First-principles data

Q: What does r2SCAN meta-GGA give for a P vacancy next to a N substitutional on P in indium phosphide InP (charge +1, C1 symmetry, local vibrational mode: the 3rd highest of 3) (remark: the structure may be metastable in r2SCAN)?
A: The KE(defect N)/KE(mode) is 0.93 and the angle of the mode eigenvector to a ⟨111⟩ axis at the defect's nitrogen atom is 2 °.

Task: estimate the r2SCAN meta-GGA result for Al on Ga's site next to a vacancy of Ga in wurtzite GaN (P63mc) (charge -3, C1 symmetry, local vibrational mode: the 4th highest of 5 found about its light atoms, in a phonon gap).
Answer: KE(defect Al)/KE(mode) 0.45, fractional contribution to the kinetic energy of the mode from one nitrogen atom located 1.90 Å from the defect aluminum 0.08, fractional contribution of a nearby nitrogen atom to the kinetic energy of the mode (greater of 2 such contributions) 0.04, normalised kinetic energy distribution (KED) weight of the N atom contributing less to the mode out of 2 nearby 0.04, fractional contribution to the kinetic energy of the mode from one nitrogen atom located 1.91 Å from the defect aluminum 0.02 and fractional contribution to the kinetic energy of the mode from one nitrogen atom located 1.92 Å from the defect aluminum 0.02

Task: estimate the r2SCAN meta-GGA result for a Si vacancy next to a P substitutional on Si in 4H-SiC (4H polytype, charge -2, C1 but nearly Cs symmetry, local vibrational mode: the 3rd highest of 3 found about its light atoms, mostly of atoms other than the defect's P, in a phonon gap).
Answer: fractional contribution to the mode kinetic energy from a C neighbour 1.86 Å away from the P of the defect 0.57, fractional contribution to the mode kinetic energy from a C neighbour 1.84 Å away from the P of the defect 0.07 and KE(defect P)/KE(mode) 0.06